{"compound": "tetragonal RhCoAs", "space_group": "P4/nmm", "method": "DFT (r2SCAN)", "states at the Fermi level per eV per atom of its element (Co 3d)": 0.95, "states at the Fermi level per eV per atom of its element (Rh 4d)": 0.55, "states at the Fermi level per eV per atom of its element (As 4s)": 0.040, "states at the Fermi level per eV per atom of its element (As 4p)": 0.10}
{"compound": "tetragonal IrRuSr2Si2", "space_group": "P-4m2", "method": "DFT (r2SCAN)", "states at the Fermi level per eV per atom of its element (Sr 4d)": 0.52, "states at the Fermi level per eV per atom of its element (Ru 4d)": 0.40, "states at the Fermi level per eV per atom of its element (Ir 5d)": 0.19, "states at the Fermi level per eV per atom of its element (Si 3p)": 0.22}
{"compound": "monoclinic In5Rh2Sc4", "space_group": "P2/m", "method": "DFT (r2SCAN)", "states at the Fermi level per eV per atom of its element (Sc 3d)": 0.62, "states at the Fermi level per eV per atom of its element (Rh 4d)": 0.25, "states at the Fermi level per eV per atom of its element (In 5s)": 0.039, "states at the Fermi level per eV per atom of its element (In 5p)": 0.38}
{"compound": "rhombohedral V9ZrHf2", "space_group": "R-3m", "method": "DFT (r2SCAN)", "states at the Fermi level per eV per atom of its element (Hf 5d)": 1.07, "states at the Fermi level per eV per atom of its element (Zr 4d)": 1.12, "states at the Fermi level per eV per atom of its element (V 3d)": 0.97}
{"compound": "tetragonal AlNi2Zr5", "space_group": "I4/mmm", "method": "DFT (r2SCAN)", "states at the Fermi level per eV per atom of its element (Zr 4d)": 0.84, "states at the Fermi level per eV per atom of its element (Ni 3d)": 0.50, "states at the Fermi level per eV per atom of its element (Al 3p)": 0.16}
{"compound": "tetragonal CdSm2Ge2", "space_group": "P4/mbm", "method": "DFT (r2SCAN)", "states at the Fermi level per eV per atom of its element (Sm 5d)": 0.55, "states at the Fermi level per eV per atom of its element (Cd 4d)": 0.012, "states at the Fermi level per eV per atom of its element (Ge 4s)": 0.003, "states at the Fermi level per eV per atom of its element (Ge 4p)": 0.16}
{"compound": "tetragonal Al8Au4BaGe", "space_group": "P4mm", "method": "DFT (r2SCAN)", "states at the Fermi level per eV per atom of its element (Ba 5d)": 0.42, "states at the Fermi level per eV per atom of its element (Au 5d)": 0.054, "states at the Fermi level per eV per atom of its element (Al 3p)": 0.25, "states at the Fermi level per eV per atom of its element (Ge 4s)": 0.022, "states at the Fermi level per eV per atom of its element (Ge 4p)": 0.25}
{"compound": "orthorhombic NiTa2P", "space_group": "Amm2", "method": "DFT (r2SCAN)", "states at the Fermi level per eV per atom of its element (Ta 5d)": 0.51, "states at the Fermi level per eV per atom of its element (Ni 3d)": 0.37, "states at the Fermi level per eV per atom of its element (P 3p)": 0.058}
{"compound": "Sc2Mg8Ag", "space_group": "P4/mmm", "method": "DFT (r2SCAN)", "states at the Fermi level per eV per atom of its element (Sc 3d)": 1.49, "states at the Fermi level per eV per atom of its element (Ag 4d)": 0.027}
{"compound": "monoclinic NbB3", "space_group": "C2/c", "method": "DFT (r2SCAN)", "states at the Fermi level per eV per atom of its element (Nb 4d)": 0.59, "states at the Fermi level per eV per atom of its element (B 2p)": 0.079}
{"compound": "tetragonal Ga3AuY", "space_group": "I4mm", "method": "DFT (r2SCAN)", "states at the Fermi level per eV per atom of its element (Y 4d)": 0.33, "states at the Fermi level per eV per atom of its element (Au 5d)": 0.037, "states at the Fermi level per eV per atom of its element (Ga 4s)": 0.019, "states at the Fermi level per eV per atom of its element (Ga 4p)": 0.13}
{"compound": "monoclinic GaAu2Ca8", "space_group": "Cm", "method": "DFT (r2SCAN)", "states at the Fermi level per eV per atom of its element (Ca 3d)": 0.44, "states at the Fermi level per eV per atom of its element (Au 5d)": 0.026, "states at the Fermi level per eV per atom of its element (Ga 4s)": 0.017, "states at the Fermi level per eV per atom of its element (Ga 4p)": 0.73}